O vacancy near the interface of SiO2 on a Si0.75Ge0.25(001) layer strained to the Si lattice, 2.0 Å into the amorphous SiO2 from interface 1, total charge 0, reaction: Si-Si + NH3 → Si-NH2 + H-Si by hybrid DFT (HSE06) (remark: one path at one site in one model; an end point may not be fully relaxed; more than one step, with one saddle converged; not checked against measurements) → energy of the transition state relative to the neutral site alone and NH3 in the gas 1.07 eV